First-principles data

HSE06 run on C4H12Cu3N20 [#2] finished: calculated Eg = 2.41 eV
r2SCAN run on yttrium molybdenum nitride YMoN3 [#26] finished: calculated Eg = 1.28 eV
r2SCAN+U run on potassium iron plutonium oxide K2FePu3O12 [#12] finished: calculated Eg = 1.32 eV
HSE06 run on calcium zinc arsenide CaZnAs [#12] finished: calculated Eg = 0.78 eV
HSE06 run on C6H9N3S3 [#176] finished: calculated Eg = 4.00 eV
HSE06 run on zinc tin arsenide ZnSn2As3 [#9] finished: calculated Eg = 0.00 eV
r2SCAN run on zirconium rhodium silicide Zr3Rh2Si3 [#63] finished: calculated Eg = 0.00 eV
HSE06 run on cesium lead yttrium bromide CsPbYBr6 [#149] finished: calculated Eg = 4.85 eV
HSE06 run on NpBr4F [#87] finished: calculated Eg = 1.67 eV
HSE06 run on MnSe2Br [#12] finished: calculated Eg = 0.00 eV
HSE06 run on C17H8Br2O3 [#15] finished: calculated Eg = 2.92 eV
HSE06 run on CsRb3Ag2As2 [Pm] finished: calculated Eg = 1.66 eV
HSE06 run on gold germanide Au2Ge [#12] finished: calculated Eg = 0.00 eV
HSE06 run on CsSiF5 [#44] finished: calculated Eg = 8.83 eV
HSE06 run on sodium barium manganese chloride NaBaMnCl6 [#5] finished: calculated Eg = 1.92 eV
HSE06 run on thallium aluminum plutonium oxide Tl2AlPu3O12 [#12] finished: calculated Eg = 2.39 eV